Computed values

We ran GW (G₀W₀@PBEsol) on GaInCu2O4 in No. 164 and found that its calculated band-gap energy is 1.41 eV. We ran LDA on MgHgF4 in Cmmm (remark: doubtful) and found that its hole conductivity effective mass (directional harmonic mean) is 1.597 mₑ. When Mn6Ca2AsP4 in No. 107 is calculated with PBE, the maximum local spin moment is 2.030 μ_B. When Ni3Pt3Fe2 in No. 99 ((001) biaxial strain, ε = -1.5%) is calculated with PBEsol, the strain perpendicular to the (001) plane is 1.907 %. When an ultrathin sheet of PtHfS2Te2 (ε_yy = +3%, other strain components zero, y in-plane and ⊥ shortest lattice vector) is calculated with PBEsol, the average nearest-neighbour interatomic distance is 2.522 Å, the thickness between the outermost atoms is 3.218 Å and the largest Te–ligand distance in the first coordination shell is 2.877 Å. We ran PBEsol on MnFePdNi in Pmm2 and found that its volume is 12.5 Å³/atom. We ran PBEsol on Nb3Ta3Si4 in No. 38 (under biaxial strain of +1.6% in the (001) plane, other dimensions fixed) and found that its density of states within about 0.2 eV of the Fermi energy is 0.649 states/eV per atom. When Ti2LuCsO6 in No. 38 (external pressure of 3 GPa) is calculated with PBEsol, the calculated lowest direct bandgap is 2.880 eV.